Crystal  Space group  Case  Method  Remark  Result
ZrTiTe4  P2/m  +3.6% shear strain between [010] and [100]  LDA (VWN)  -  calculated band gap E_g 0.00 eV
ScHfNbO6  #163  -  PBEsol  -  calculated minimum direct energy gap 3.344 eV
BaGeS2  Pm  -  PBEsol  -  formation energy -1.25 eV per atom
Ir3In2Al  #123  biaxial ε_∥ = +2.4%, (001) plane  HSE06  without LO-TO splitting  highest-frequency Γ mode without LO–TO splitting 359 cm^-1